Within DD-r2SCAN, bismuth substituting for hafnium in monoclinic HfO2 (N↑ − N↓ equivalent to 0 μB at q = +1 and 1 μB at q = 0) (remark: one charge is never the lowest (negative U); such values missed their lab check) is found to have a relaxation energy (charge +1, from the geometry of charge 0) of 1.11 eV, a Huang Rhys factor (charge +1, from the geometry of charge 0) of 18, an effective phonon energy (charge +1, along the +1/0 configuration coordinate) of 55 meV, a relaxation energy (charge 0, from the geometry of charge +1) of 1.21 eV, a Huang Rhys factor (charge 0, from the geometry of charge +1) of 21 and an effective phonon energy (charge 0, along the +1/0 configuration coordinate) of 52 meV.
Within HSE06, interstitial oxygen in beta-Si3N4 [P6_3/m, no. 176] (N↑ − N↓ equivalent to 1 μB at q = -1 and 0 μB at q = -2) (remark: one charge is never the lowest (negative U); such values missed their lab check) is found to have a relaxation energy (charge -1, from the geometry of charge -2) of 1.29 eV and a relaxation energy (charge -2, from the geometry of charge -1) of 2.12 eV.